r2SCAN+rVV10 gives CsGdCdTe3 [Cmcm, no. 63] a vibrational free energy at 50 K of 14 meV per atom, a vibrational free energy at 100 K of 5 meV per atom, a vibrational free energy at 200 K of -29 meV per atom, a vibrational free energy at 298 K of -74 meV per atom, a vibrational free energy at 600 K of -259 meV per atom and a vibrational free energy at 1000 K of -564 meV per atom.

r2SCAN+SOC gives holes in Y4Al4O11 [Pm, no. 6] a thermopower at 300 K for a doping level of 1e+18 cm⁻³ of 521 uV/K, a thermopower at 300 K for a doping level of 1e+19 cm⁻³ of 326 uV/K, a thermopower at 300 K for a doping level of 1e+20 cm⁻³ of 150 uV/K and a thermopower at 300 K for a doping level of 1e+21 cm⁻³ of 36 uV/K.

HSE06+SOC gives electrons in AgZnRhF6 [P-31c, no. 163] (remark: The electrons are so heavy that they may hop rather than move in bands, which the calculation assumes) a thermopower at 600 K for a doping level of 1e+18 cm⁻³ of -835 uV/K, a thermopower at 600 K for a doping level of 1e+19 cm⁻³ of -637 uV/K, a thermopower at 600 K for a doping level of 1e+20 cm⁻³ of -438 uV/K and a thermopower at 600 K for a doping level of 1e+21 cm⁻³ of -240 uV/K.

r2SCAN gives lutetium scandate [Pnma, no. 62] a calculated direct band gap of 5.22 eV.